Simulation summary

According to rev-vdW-DF2, the band of the symmetric Si-C stretch of CH3 bonded to Si (one mode per cell) at the reacting site after the step O-H* + SiMe3(NMe2) → O-SiMe3* + HNMe2 on α-cristobalite SiO2(101) with 2.4 OSiMe3 and 2.4 OH per nm² (1.6 nm² cell) (remark: such values missed their lab check in r2SCAN+rVV10; one of several forms of this termination; the product may have lower forms; less sure, as it couples to atoms that were held) has a harmonic vibrational frequency of 585 cm⁻¹.

At the HSE06 at r²SCAN's lattice level, Al on Hf's site next to interstitial H in HfO2 (Pca21) (charge 0, C1 symmetry, local vibrational mode: the highest of 2, mainly a stretch of O-H) (remark: rough, as the stretch pulls hard on its neighbours) shows a harmonic frequency of 3544 cm⁻¹.